Ga2Nb4O13 (C2/m) by r²SCAN → net moment 0.00 μB per atom
Na2CuAl3Se6 (C2/c) by r²SCAN → net moment 0.00 μB per atom
Na2SnGeS3 (Cm) by r²SCAN → net moment 0.00 μB per atom
NaAg3Zn2Si2Se8 (P-4) by r²SCAN → net moment 0.00 μB per atom
AgSe (Pbca) by r²SCAN → net moment 0.00 μB per atom
Ba8Hf7TiO24 (Pm-3m) by r²SCAN → net moment 0.00 μB per atom
KBa3Ti2Ta2O12 (P-4m2) by r²SCAN → net moment 0.00 μB per atom
Mg6Cd2SeS7 (P-4m2) by r²SCAN → net moment 0.00 μB per atom